According to transition-state theory on optB88-vdW//r2SCAN+rVV10, isopropoxodimethylaluminium adsorbed on a full inhibitor layer of bis(dimethylamino)dimethylsilane (bound by SiMe2(NMe2)2 → SiC6H17N2* + ½ H2; 1.9 per nm²) on bare ruthenium(0001) (A = 1.57 nm², P = 10 Pa) (remark: not checked against measurements; with estimated vibrations) has a log10 θeq of the intact molecule at 250 °C, neglecting reactions of -3.1.
At the transition-state theory on rev-vdW-DF2//r2SCAN+rVV10 level, benzotriazole adsorbed on amorphous SiO2 surface with an OH density of 4.1 nm⁻² (A = 1.45 nm², P = 10 Pa) (remark: not checked against measurements; one patch of a glass that a learned potential made; the slab has a lower form) shows a log10 θeq of the intact molecule at 250 °C, neglecting reactions of -2.0.
According to transition-state theory on optB88-vdW//r2SCAN+rVV10, acetylacetone (enol) adsorbed on amorphous HfO2 surface with an OH density of 6.7 nm⁻² (A = 1.19 nm², P = 10 Pa) (remark: not checked against measurements; one patch of a glass that a learned potential made) has a log10 θeq of the intact molecule at 250 °C, neglecting reactions of -0.9.
According to transition-state theory on optB88-vdW//r2SCAN+rVV10, dicarbonyl(methylcyclopentadienyl)(nitrosyl)molybdenum adsorbed on a full inhibitor layer of acetylacetone (enol) (bound by Hacac + NH2* → C5H7O2* + NH3; 3.4 per nm²) on amorphous Si3N4 with surface densities of 4.3 NH2 and 4.3 NH per nm² (A = 1.16 nm², P = 10 Pa) (remark: not checked against measurements; one patch of a glass that a learned potential made; the slab has a lower form; with estimated vibrations) has a log10 θeq of the intact molecule at 250 °C, neglecting reactions of -6.9.
At the transition-state theory on r2SCAN+rVV10 level, (cyclopentadienyl)tris(dimethylamido)hafnium adsorbed on a full inhibitor layer of 1,3-dimethylimidazol-2-ylidene (bound by IMe → C5H7N2* + ½ H2; 3.4 per nm²), less one molecule per cell, on bare tungsten(110) (A = 1.48 nm², P = 10 Pa) (remark: not checked against measurements; with estimated vibrations) shows a log10 θeq of the intact molecule at 250 °C, neglecting reactions of -6.3.
At the transition-state theory on r2SCAN+rVV10 level, MoF6 adsorbed on a full inhibitor layer of acetic acid (bound by AcOH + OH* → C2H3O2* + H2O; 5.4 per nm²) on amorphous Al2O3 surface with an OH density of 7.2 nm⁻² (A = 1.11 nm², P = 10 Pa) (remark: not checked against measurements; one patch of a glass that a learned potential made; the reference layer relaxed to a lower form; the slab has a lower form; with estimated vibrations) shows a log10 θeq of the intact molecule at 400 °C, neglecting reactions of -9.6.